Calculated properties

With optB88-vdW, we obtain for InSbSeTe2 in Cm, no. 8 (remark: doubtful: it includes the strain energy of another functional's geometry) a ΔH_f of -0.2 eV per atom. With PET-OMat-S (machine-learned potential), we obtain for Co8NbAl2Ti in P3m1, no. 156 a ΔH_f of -0.3 eV per atom. Calculations on AuPtVSi3 in Pmc2_1, no. 26 with GGA-PBE yield a ΔH_f of -0.4 eV per atom. Calculations on ScYN2 in P4/mmm with GGA-PBE yield a ΔH_f of -1.7 eV per atom. With PET-OMat-S (machine-learned potential), we obtain for Ga4PAsSb2 in I-4, no. 82 a ΔH_f of -0.2 eV per atom. With GGA-PBEsol, we obtain for Cd2SiGeO6 in R-3, no. 148 a ΔH_f of -1.7 eV per atom. Calculations on SnReSe4 in P2/m with DFT-LDA (remark: doubtful) yield a ΔH_f of -0.2 eV per atom. With SCAN, we obtain for SnHfCd4O8 in P2/m, no. 10 (remark: doubtful: it includes the strain energy of another functional's geometry) a ΔH_f of -2.0 eV per atom. Calculations on SnSi4C5 in I-4 with MS2 (remark: doubtful: it includes the strain energy of another functional's geometry) yield a ΔH_f of 0.0 eV per atom. With GGA-PBE, we obtain for TmNi2Al3 in P6/mmm a ΔH_f of -0.7 eV per atom. Calculations on Zn3S2Te in P3m1, no. 156 with PET-OMat-S (machine-learned potential) yield a ΔH_f of -0.6 eV per atom. With GGA-PBEsol, we obtain for Cs3AuSe in P63/mmc a ΔH_f of -0.5 eV per atom.